Calculated properties

- Ho3O4Cl (R-3m): r²SCAN+D4 (remark: 4f moments left out) magnetic moment per atom 0.00 μ_B/atom
- ErSI (R-3m): r²SCAN+rVV10 (remark: 4f levels left out) computed smallest direct gap 3.20 eV
- ordered TlI1.5Br0.5 (P4/mmm): G0W0 with spin-orbit coupling computed band gap 2.39 eV
- Ba2CaLaSb3 (P213), temperature: 300: Boltzmann equation in PET-MAD, on a structure that the potential relaxed and DFT didn't ratio of coherences' conductivity κC to total lattice thermal conductivity at 300 K (Boltzmann equation, machine-learned force field) 34 %, four-phonon scattering rate normalized to the total rate for heat-carrying phonons at 300 K (BTE with MLP force constants) 13 %, phonon MFP at 50% of cumulative κL at 300 K from the Boltzmann transport equation with an MLIP 4.4 nm, κL along a at 300 K (MLIP, BTE) 0.57 W m⁻¹ K⁻¹, MLIP-based phonon thermal conductivity in the b direction at 300 K from Boltzmann transport theory 0.57 W m⁻¹ K⁻¹, lattice thermal conductivity along the c axis at 300 K (BTE, MLIP) 0.57 W m⁻¹ K⁻¹